Simulation summary

Formula, Symmetry, Case, Functional, Result
Ti4CuGaN2, P-6m2, "Au substituting for Cu, 1 in 4", GAM, density of states within about 0.4 eV of the Fermi energy 0.552 states/eV per atom
tetragonal YSr4Te5, "I4/m, no. 87", -, MS-B86bl, density of states within about 0.4 eV of the Fermi energy 0.325 states/eV per atom
AuNiSb, F-43m, -, rev-vdW-DF2, density of states within about 0.4 eV of the Fermi energy 0.560 states/eV per atom
cubic CoMg, "Fd-3m, no. 227", -, HISS, density of states within about 0.4 eV of the Fermi energy 0.375 states/eV per atom; spin polarisation of the electronic states near the Fermi level -21.17 %; maximum local spin moment 2.079 μB